Task: estimate the r²SCAN result for the Ga<sub>6</sub>ZnOs<sub>4</sub>Si (1 2 -1) surface (P2) (remark: may be polar).
Answer: surface energy per unit area 1.79 J m⁻²

Q: What does r²SCAN give for Ti<sub>2</sub>Hf<sub>2</sub>Na<sub>2</sub>O<sub>9</sub> (P-3c1)?
A: The enthalpy of formation is -3.24 eV atom⁻¹.

Task: estimate the r2SCAN+rVV10 result for the Sm(HCO<sub>2</sub>)<sub>3</sub> (11-20) surface (R3m) (remark: 4f levels left out).
Answer: E<sub>vac</sub> − E<sub>CBM</sub> (semilocal DFT) 2.23 eV and IE (semilocal DFT) 6.84 eV

Task: estimate the r2SCAN+D4 result for the Bi<sub>3</sub>Te<sub>2</sub>Se (0001) surface (P-3m1).
Answer: surface energy per unit area 0.12 J m⁻²

Task: estimate the r²SCAN result for the CuLu<sub>2</sub>LiSe<sub>4</sub> (0 1 0) surface (P2<sub>1</sub>/c).
Answer: surface energy per unit area 0.42 J m⁻²

Task: estimate the r²SCAN result for the (10-14) surface of In2Cr3O12 (R-3) (no spin).
Answer: surface energy per unit area 0.49 J m⁻²

Task: estimate the r2SCAN+rVV10 result for Sn<sub>7</sub>Hf<sub>5</sub>O<sub>24</sub> (P2).
Answer: mean atomic volume 11.9 A^3/atom

Q: What does r²SCAN give for Mg<sub>2</sub>YGd<sub>2</sub>Si<sub>3</sub>O<sub>11</sub>N (I-4)?
A: The enthalpy of formation is -3.21 eV atom⁻¹.

Q: What does r2SCAN+D4 give for TeSO<sub>5</sub> (P-1)?
A: The D<sub>calc</sub> is 4.22 g/cm3 and the energy above the lowest-energy combination of other phases is -18 meV atom⁻¹.

Q: What does r²SCAN give for Na<sub>3</sub>LiGa<sub>3</sub>Ge<sub>3</sub>O<sub>13</sub>H (R3c)?
A: The calculated electronic band gap is 2.93 eV.

Task: estimate the r²SCAN result for Nb<sub>2</sub>Hf<sub>7</sub>RbN<sub>10</sub> (R-3m).
Answer: percentage of total facet area from the dominant form in the equilibrium morphology 68 %, E<sub>f</sub> of a 5 nm nanoparticle -1.516 eV atom⁻¹ and particle sphericity from the Wulff construction 0.65

Q: What does r2SCANh give for Zn<sub>12</sub>Mg<sub>4</sub>AcNaN<sub>12</sub> (P312)?
A: The enthalpy of formation is -0.31 eV atom⁻¹.